Computed values

Within r²SCAN, Ni5GeAs2 [#71] is found to have a width of hyperbolic range of 0.00 eV and a mean interband ε2 from 800 to 2500 nm of 45. Within r²SCAN, NiAl3 [#62] is found to have a colour CIELAB (L*) of 81, a colour CIELAB (a*) of 3, a colour CIELAB (b*) of -3 and a colour CIELAB (C*) of 4. Sr2BiTaO6 [#12] was studied in r²SCAN shifted to the HSE06 gap, where its refractive index at 589 nm (along b) equals 2.23, its refractive index at 589 nm (at 28° from c) equals 2.24 and its refractive index at 589 nm (at 62° from a) equals 2.27. 6H-perovskite Ba3GdRu2O9 was studied in r²SCAN, where its elastic constant (C11) equals 206 GPa, its elastic constant (C12) equals 79.7 GPa, its elastic constant (C13) equals 89.7 GPa, its elastic constant (C33) equals 207 GPa and its elastic constant (C44) equals 38.0 GPa. Ti2Ga3Al3 [Pmmm] was studied in r²SCAN, where its electrons per atom (filled shells, Al 3p) equals 2.1 and its band centre from the Fermi level (filled shells, Al 3p) equals -4.65 eV. Within r²SCAN+rVV10, C20H22AuF6N2O6Sb [P-1] is found to have a field gradient Vzz (N) of 2.93 ×10²¹ V/m², a field gradient's asymmetry (N) of 0.47, a quadrupole coupling size (N) of 1.45 MHz, a highest NQR line (N) of 1.25 MHz, a field gradient Vzz (Sb) of -1.02 ×10²¹ V/m² and a field gradient's asymmetry (Sb) of 0.91. Within r²SCAN, cubic double perovskite Ba2MgReO6 is found to have a plasma frequency of 1.44 eV, a rms Fermi velocity of 1.67 ×10⁵ m/s, a resistivity times mean free path of 44.8 ×10⁻¹⁶ Ω m² and a spin polarisation of current of 100 %. Within r²SCAN+rVV10, AgAuSn2Se4 [#42] is found to have a plasma frequency of 2.98 eV, a rms Fermi velocity of 7.91 ×10⁵ m/s, a resistivity times mean free path of 48.5 ×10⁻¹⁶ Ω m², a lowest plasma frequency of 0.90 eV, a highest plasma frequency of 4.95 eV and a resistivity times mean free path along best axis of 18.4 ×10⁻¹⁶ Ω m². Ti2AsSe6 [#12] was studied in r²SCAN+rVV10, where its plasma frequency equals 2.19 eV, its rms Fermi velocity equals 3.88 ×10⁵ m/s, its resistivity times mean free path equals 45.0 ×10⁻¹⁶ Ω m², its lowest plasma frequency equals 0.74 eV, its highest plasma frequency equals 3.27 eV and its resistivity times mean free path along best axis equals 22.6 ×10⁻¹⁶ Ω m². Within r²SCAN, Y2GeS [#141] is found to have a shear modulus of 55.1 GPa, a Young's modulus of 134 GPa, a Poisson ratio of 0.22, a density of 4.99 g/cm³, a hydrostatic bulk modulus of 78.8 GPa and a universal anisotropy index of 0.53. Within r²SCAN, Bi3AuO6 [#36] is found to have a r2SCAN gap without the coupling of 1.89 eV. Within r²SCAN, Ta5Ru6Ga [#71] is found to have a states at the Fermi level of 0.76 per eV per atom. ZnTeO4 [#60] was studied in r²SCAN, where its field gradient Vzz (Zn) equals -5.25 ×10²¹ V/m², its field gradient's asymmetry (Zn) equals 0.86, its quadrupole coupling size (Zn) equals 15.5 MHz, its highest NQR line (Zn) equals 4.19 MHz, its field gradient Vzz (Te) equals -25.4 ×10²¹ V/m² and its field gradient's asymmetry (Te) equals 0.10. Lu2In [P63/mmc] was studied in r²SCAN, where its states at the Fermi level equals 0.93 per eV per atom. ScPtZnIn [F-43m] was studied in r²SCAN, where its bulk modulus equals 121 GPa. Within r²SCAN, Ca3Mg2Pd3 [P63/mcm] is found to have a width of hyperbolic range of 0.00 eV and a mean interband ε2 from 800 to 2500 nm of 46. Y2Cu [#139] was studied in r²SCAN, where its formation energy equals -0.11 eV per atom. SmRhBi [#62] was studied in r²SCAN, where its mean Bader basin volume (Sm) equals 19.4 Å³, its mean Bader basin volume (Rh) equals 23.5 Å³ and its mean Bader basin volume (Bi) equals 26.6 Å³. Within r²SCAN, V6WRe [#123] is found to have a plasma frequency of 6.13 eV, a rms Fermi velocity of 4.22 ×10⁵ m/s, a resistivity times mean free path of 5.94 ×10⁻¹⁶ Ω m², a lowest plasma frequency of 5.33 eV, a highest plasma frequency of 6.50 eV and a resistivity times mean free path along best axis of 5.20 ×10⁻¹⁶ Ω m². WGa12Al6 [#148] was studied in r²SCAN, where its mean Bader charge (W) equals -1.90 e, its mean Bader charge (Ga) equals -0.42 e and its mean Bader charge (Al) equals 1.15 e. Rb2Ce2MgS6 [C2/m] was studied in HSE06, where its calculated band gap equals 2.53 eV. Within r²SCAN+rVV10, C12H10CuIN6 [#2] is found to have an energy above hull of 248 meV/atom, a cohesive energy of 4.97 eV/atom, a density of 2.27 g/cm³ and a formation energy with spin-orbit coupling of 0.039 eV/atom. Ca2FeRh2 [Immm] was studied in HSE06, where its calculated band gap equals 0.00 eV. Within r²SCAN, RaSbO2I [#63] is found to have a r2SCAN gap without the coupling of 2.83 eV.